{"compound": "the gas-phase dissociative ionization e⁻ + ScH(NEtMe)2 → Sc(NEtMe)2⁺ (rearranged) + H + 2 e⁻", "method": "PBE0-D3(BJ)//ωB97X-D3(BJ)", "remark": "not checked against measurements", "thermochemical onset at 0 K [eV]": 7.85}
{"compound": "H interstitial near the nitrided SiO2/4H-SiC interface on the polar faces", "system": "4.7 Å into the 4H-SiC from interface 2, the C face, (000-1), of 4H-SiC against nitrided SiO2, bonded to 1 C at charge +1, bonded to 4 Si at charge -1, Fermi level at the VBM of 4H-SiC, against H2 molecules", "method": "HSE06", "remark": "one site in one model; not checked against measurements", "ΔE_f, charge state +1 [eV]": 0.64, "ΔE_f, charge state 0 [eV]": 2.98}